Computed values

| Compound | Symmetry | Functional | Remark | Formation enthalpy [eV/atom] |
|---|---|---|---|---|
| Sn2InSbTe5 | Cmc21, no. 36 | r2SCAN+rVV10 | doubtful: it includes the strain energy of another functional's geometry | -0.23 |